According to r²SCAN, Cr2AlB2 in #127 has a mean Bader charge (Cr) of 0.44 e, a mean Bader charge (Al) of 2.14 e and a mean Bader charge (B) of -1.51 e.
At the r²SCAN level, SrMg2In4Al in #166 shows a mean Bader charge (Sr) of 1.35 e, a mean Bader charge (Mg) of 1.35 e, a mean Bader charge (In) of -1.05 e and a mean Bader charge (Al) of 0.16 e.